Simulation summary

Task: estimate the r²SCAN on r²SCAN+rVV10 geometries result for a C atom (in C8H23N4Ta; bonded to 2 H and N) of the adsorbed product of the step O-Ta(NMe2)4* + H → O-Ta(NMe2)3(NMeCH2)* + H2 (earlier: Ta(NMe2)5 binds at O-H and loses NMe2 as HNMe2) on SiO2(101) (α-cristobalite, single SiOH: 4.9 nm⁻²) (coverage 0.61 per nm²) (remark: the product may have lower forms).
Answer: Bader effective charge of carbon in the ground state 0.44 e, Bader atomic charge q(C) in the core-hole final state, hole charge counted -0.65 e, on-site spin magnetic moment μs of C (ground state, no core hole) 0.30 μB, spin magnetic moment localised on the carbon site with the core-level vacancy present 0.23 μB and Bader electron gain ΔN of the adsorbate in response to core ionization (overestimates the transferred charge) 0.12

Task: estimate the r²SCAN+rVV10 result for the reaction O-H* + ZrBr4 → O-ZrBr3* + HBr (first ligand exchange) on hydroxylated m-HfO2(-111) with 2.3 terminal and 2.3 bridging OH per nm² (1.31 nm² cell) (remark: other bonds change too; charges from the smooth valence density).
Answer: net Bader charge of the reacting H at the TS 0.32 e, net Bader charge of the reacting Zr at the TS 2.39 e and net Bader charge of the reacting Br at the TS -0.35 e